Simulation summary

amorphous gallium zinc oxide with an atomic Ga:Zn ratio of 5:1, Ga atom (neighbours O at 1.87, 1.88, 1.89 and 2.09 Å; H at 1.63 Å; nearest metal Ga at 2.65 Å; 1.63 Å from the defect) at an O vacancy holding one H (charge -1; as H on metal; the missing O was bonded to 2 Ga and 2 Zn; nearest metals Zn at 1.6 Å, Ga at 1.8 Å, Ga at 2.1 Å, Zn at 2.2 Å and Ga at 3.2 Å) | LAK ΔSCF on r²SCAN geometries (remark: not checked against measurements; a learned potential made the glass; metals trap two of the electrons; without the cell's charged background, about 0.2 eV higher per unit of positive charge) | Ga 2p core-level shift (CLS) from the mean Ga binding energy in the pristine film: -0.34 eV